compound	system	theory	remark	ω_harm (intensity-weighted mean) [1/cm]
α-cristobalite SiO2(101) with a single-silanol density of 4.9 nm⁻²	band of the bend of OH bonded to Si (mixed with the Si-O stretch of OH bonded to Si; motion of the slab's own bonds; 2 modes per cell) at the reacting site before the step O-H* + SiMe3(NC4H8) → O-SiMe2(NC4H8)* + CH4, 1.6 nm² cell	PBEsol	such values missed their lab check in r2SCAN+rVV10	991